Computed values

* MgVO$_3$ in Cmcm, palladium incorporated on the magnesium sublattice (Pd$_\text{Mg}$), substituted fraction x = 1/6: r2SCAN (remark: doubtful) total spin magnetic moment of the cell 4 Bohr magnetons